DFT results

r2SCAN predicts that an unsupported Ø 1.55 nm nanowire with [111] axial orientation, made of RhAl (rhodium aluminide) in Pm-3m (modeled as a periodic Al<sub>37</sub>Rh<sub>37</sub> cell of 74 atoms) (remark: a slightly lower magnetic state may exist) has a density of states at the Fermi level of 0.530 states/(eV atom). r2SCAN gives a free-standing (10-10) slab, 0.76 nm thick, of TaN (tantalum mononitride) in P-6m2 (Ta-terminated upper face, dissimilar lower face, 6 atomic layers) a density of states at the Fermi level of 0.309 states/(eV atom). r2SCAN gives a free-standing (0001) slab, 0.8 nm thick, of MoP (molybdenum phosphide) in P-6m2 (5 atomic layers, Mo-terminated on both sides, ordered O adlayer of 5.5 atoms/nm² on the top surface) an electronic density of states D(E<sub>F</sub>) per atom of the conducting material of 0.976 states/(eV atom). PBEsol on rescaled r2SCAN geometries predicts that a free-standing (110) slab, 0.99 nm thick, of CuAl<sub>2</sub> (copper dialuminide) in I4/mcm (9 atomic layers, Al termination on both faces, as-cut d<sub>12</sub> = 1.35 Å to the subsurface Al layer, ordered F overlayer on the top face, coverage 4.9 atoms nm⁻²) has an electronic density of states D(E<sub>F</sub>) per atom of the conducting material of 0.359 states/(eV atom). RPBE on rescaled r2SCAN geometries predicts that a free-standing 0.77 nm thick (100) film of NiSi in Pnma (12 atomic layers, both faces Si-terminated and cut 0.87 Å above the next Ni layer, with 5.4 F atoms/nm² adsorbed in an ordered layer on the top face) has an electronic density of states D(E<sub>F</sub>) per atom of the conducting material of 0.527 states/(eV atom). r2SCAN on PBEsol geometries gives random substitution of nitrogen by hydrogen in Mo<sub>2</sub>N (dimolybdenum nitride) in I4<sub>1</sub>/amd (9% of N sites, equivalent to 3.1 per 100 total lattice sites) (remark: the perfect host distorts too; even the perfect host changes shape in PBEsol, so it may not keep this structure) a density of states at the Fermi level of 0.52 states/(eV atom). r2SCAN on PBEsol geometries predicts that randomly placed Al atoms on Cu sites in CuAl in C2/m (12.0 per 100 lattice sites, or 24% of the Cu sites) has a density of states at the Fermi level of 0.26 states/(eV atom). r2SCAN on PBEsol geometries gives random substitution of cobalt by phosphorus in Co (cobalt) in P6<sub>3</sub>/mmc (12.0 per 100 host sites, ferromagnetic initial configuration) (remark: this functional tends to overestimate metals' moments) a density of states at the Fermi level of 0.73 states/(eV atom). PBEsol predicts that random substitution of carbon by chlorine in WC (tungsten carbide) in P-6m2 (6% of C sites, equivalent to 2.9 per 100 total lattice sites) has a density of states at the Fermi level of 0.14 states/(eV atom). LDA on PBEsol geometries gives randomly distributed Al vacancies in Al<sub>3</sub>Zr (zirconium trialuminide) in I4/mmm (D0_23 structure, 2.9 defects per 100 lattice sites, i.e. 4% of the Al sublattice) a density of states at the Fermi level of 0.32 states/(eV atom). PBEsol + non-self-consistent spin-orbit coupling on rescaled r2SCAN geometries gives a free-standing 0.83 nm diameter [100] nanowire of IrAl in Pm-3m (12 atoms per repeat, as Al6Ir6) a density of states at the Fermi level of 0.506 states/(eV atom). PBEsol predicts that random substitution of silicon by germanium in TiSi<sub>2</sub> (titanium disilicide) in Fddd (4% of Si sites, equivalent to 2.9 per 100 total lattice sites) has a density of states at the Fermi level of 0.38 states/(eV atom). r2SCAN on PBEsol geometries predicts that random substitution of nitrogen by boron in HfN (hafnium mononitride) in Fm-3m (24% of N sites, equivalent to 12.0 per 100 total lattice sites) has a density of states at the Fermi level of 0.23 states/(eV atom). PBEsol on rescaled r2SCAN geometries gives a free-standing 1.12 nm thick (110) film of Mo in Im-3m (5 atomic layers, with 7.1 Cl atoms/nm² adsorbed in an ordered layer on the top face) an electronic density of states D(E<sub>F</sub>) per atom of the conducting material of 0.686 states/(eV atom). RPBE on rescaled r2SCAN geometries gives a free-standing (100) slab, 1.14 nm thick, of Rh (rhodium metal) in Fm-3m (6 layers of atoms, upper face decorated with ordered nitrogen adatoms at an areal density of 6.9 nm⁻²) an electronic density of states D(E<sub>F</sub>) per atom of the conducting material of 1.81 states/(eV atom). PBEsol on rescaled r2SCAN geometries predicts that an unsupported Ø 1.17 nm nanowire with [100] axial orientation, made of RuAl (ruthenium aluminide) in Pm-3m (modeled as a periodic Al<sub>12</sub>Ru<sub>12</sub> cell of 24 atoms) (remark: functionals differ widely on its moments) has a density of states at the Fermi level of 1.17 states/(eV atom). RPBE on rescaled r2SCAN geometries predicts that an unsupported Ø 1 nm nanowire with [110] axial orientation, made of CoSi (cobalt monosilicide) in P2<sub>1</sub>3 (modeled as a periodic Co<sub>23</sub>Si<sub>23</sub> cell of 46 atoms) (remark: a lower magnetic state may have been missed) has a density of states at the Fermi level of 0.650 states/(eV atom). RPBE on rescaled r2SCAN geometries gives a free-standing (111) slab, 5.07 nm thick, of Al (aluminum) in Fm-3m (22-layer slab) a density of states at the Fermi level of 0.415 states/(eV atom). PBEsol + non-self-consistent spin-orbit coupling on rescaled r2SCAN geometries predicts that an unsupported Ø 0.58 nm nanowire with [110] axial orientation, made of MoSi<sub>2</sub> (molybdenum disilicide) in I4/mmm (modeled as a periodic Mo<sub>3</sub>Si<sub>6</sub> cell of 9 atoms) (remark: partly reconstructed from the ideal cut) has a N(E<sub>F</sub>) (with broadening, E<sub>F</sub> within the gap) of 0.0336 states/(eV atom). PBEsol + non-self-consistent spin-orbit coupling on rescaled r2SCAN geometries gives a free-standing (111) slab, 0.54 nm thick, of RhSi (rhodium silicide) in P2<sub>1</sub>3 (8 atomic layers thick, inequivalent surfaces, Rh termination on top, cleaved 0.81 Å above the next Si plane) a density of states at the Fermi level of 0.748 states/(eV atom). PBEsol on rescaled r2SCAN geometries predicts that an unsupported Ø 1.25 nm nanowire with [110] axial orientation, made of NbP (niobium phosphide) in I4<sub>1</sub>md (modeled as a periodic Nb<sub>18</sub>P<sub>18</sub> cell of 36 atoms) (remark: partly reconstructed from the ideal cut; functionals differ widely on its moments; its moments gain little, and may vanish with more k-points) has a density of states at the Fermi level of 0.471 states/(eV atom). RPBE on rescaled PBEsol geometries gives a free-standing (110) slab, 4.99 nm thick, of CoAl (cobalt aluminide) in Pm-3m (25-layer slab) a density of states at the Fermi level of 0.385 states/(eV atom). PBEsol on rescaled r2SCAN geometries gives a free-standing (111) slab, 0.21 nm thick, of Cu (copper) in Fm-3m (number of atomic layers N = 1) a density of states at the Fermi level of 0.272 states/(eV atom). PBEsol predicts that B atoms dispersed at random in the lattice interstices of W (tungsten) in Im-3m (defect-to-lattice-site ratio 3.0:100) has a density of states at the Fermi level of 0.49 states/(eV atom). PBEsol + non-self-consistent spin-orbit coupling on rescaled r2SCAN geometries gives a free-standing 1.91 nm thick (111) film of Au in Fm-3m (8 atomic layers) a density of states at the Fermi level of 0.319 states/(eV atom). PBEsol predicts that randomly distributed Ru vacancies in RuSi (ruthenium monosilicide) in Pm-3m (6% of Ru sites, equivalent to 2.8 per 100 total lattice sites) has a density of states at the Fermi level of 0.20 states/(eV atom). LDA on PBEsol geometries gives randomly distributed Os vacancies in Al<sub>3</sub>Os<sub>2</sub> in I4/mmm (15% of Os sites, equivalent to 6.0 per 100 total lattice sites) a density of states at the Fermi level of 0.33 states/(eV atom). r2SCAN gives a free-standing 0.43 nm thick (100) film of Mo3Al in Pm-3n (3 atomic layers, both faces Al/Mo-terminated) (remark: magnetic here, unlike the bulk, perhaps spuriously; functionals differ widely on its moments) a density of states at the Fermi level of 0.826 states/(eV atom). r2SCAN gives a free-standing 0.23 nm thick (111) film of TiAl in P4/mmm (indices of the four-atom cell, 1 atomic layer) (remark: magnetic here, unlike the bulk, perhaps spuriously) a density of states at the Fermi level of 0.794 states/(eV atom). PBEsol on rescaled r2SCAN geometries predicts that a free-standing (100) slab, 1.02 nm thick, of Al<sub>3</sub>Sc (scandium trialuminide) in Pm-3m (5 atomic layers, Al-terminated on both sides, ordered N adlayer of 6 atoms/nm² on the top surface) has an electronic density of states D(E<sub>F</sub>) per atom of the conducting material of 0.313 states/(eV atom). r2SCAN on PBEsol geometries gives randomly placed interstitial H atoms in Ta in Im-3m (12.0 per 100 lattice sites) a density of states at the Fermi level of 0.99 states/(eV atom). r2SCAN on PBEsol geometries gives antisite disorder in Al2Ca in Fd-3m (long-range order parameter 0.76, where 1 is ordered and 0 random) a density of states at the Fermi level of 0.45 states/(eV atom) and an energy per atom relative to the perfect crystal of 0.147 eV atom⁻¹.